## Sc12TiAl3 in P4/mmm, neutral Ti-on-Al antisite (site 2 of 2), 32-atom cell, from the pure elements
PBEsol results
E_f: 1.74 eV

## orthorhombic CoNi₄Al₃ in No. 65
SevenNet-0 (machine-learned potential) results
mean atomic volume: 11.7 A^3/atom

## tetragonal FeRh₅Pt₄ in No. 123
PBEsol results
remark: not the ground state; without LO-TO splitting
highest optical phonon frequency at Γ: 273 cm⁻¹

## tetragonal Sr₂Pt₃AuSi₄ in No. 115, Li dopant on an Au site, sublattice concentration 1/4
PBEsol results
N(E) within ~0.4 eV of E_F: 0.430 states/eV per atom

## delafossite CuAlO₂ in No. 166, (11-20) slab, thickness t = 7.1 Å
r2SCAN-L results
remark: doubtful: it includes the strain energy of another functional's geometry
γ_surf: 1.51 J/m2

## rhombohedral NaAg₂InCl₆ in No. 146, Pb dopant on an In site, sublattice concentration 1/4
r²SCAN results
remark: doubtful
total spin magnetic moment of the cell: 0.500 μB
maximum atom-resolved spin moment: 0.053 μB

## MnAl₂Ge, (001)-oriented film, ca. 8 Å thick, in the ordered crystal's own setting, outermost Al sites occupied by In
HSE06 results
magnetic moment per atom: 0.85 μB per atom

## tetragonal MnCoZn₂ in No. 99, Li dopant on a Zn site (next to 4 Co and 8 Zn), sublattice concentration 1/16
r²SCAN results
substitution energy: -0.05 eV

## TaRuRhGa in I-4m2, (100) surface, 10.3 Å film
PBEsol results
E_vac − E_F: 4.68 eV

## tetragonal UPTe in No. 139, (100) slab, thickness t = 8.0 Å
MS-B86bl results
N(E) within ~0.2 eV of E_F: 1.451 states/eV per atom
degree of spin polarisation around E_F: 62.36 %
maximum atom-resolved spin moment: 1.705 μB

## trigonal Ni₂AgIn₂ in No. 156, (11-20) slab, thickness t = 4.3 Å
HSEsol results
calculated electronic band gap: 0.00 eV

## cubic CuSbSe in No. 198, Mn dopant on a Sb site, sublattice concentration 1/8
r²SCAN results
unit cell dimension a: 6.270 Å
avg. dopant–NN distance (4 neighbors): 2.694 Å
ΔV/V (per-atom volumes): -1.625 %